Calculated properties

| crystal | space group | case | method | result | measured |
|---|---|---|---|---|---|
| ZnSO4 | I-4 | - | DFT-PBE | lattice parameter a 5.018 Å; lattice parameter c 7.576 Å; crystallographic density D<sub>x</sub> 2.811 g/cm3; ⟨d<sub>NN</sub>⟩ 1.575 Å; smallest interatomic separation 1.497 Å | ZnSO4 (Pnma): density = 3.8 g/cm³ |
| ordered SnS<sub>1.5</sub>Se<sub>0.5</sub> | P3m1 | substitutional N on the S site (site 6 of 6), 1/18 substitution | PBE+D3(BJ) | lattice parameter a 3.697 Å; lattice parameter c 23.37 Å; average of the 3 shortest interatomic distances from the doping site 2.217 Å; relative change in mean atomic volume -1.137 % | - |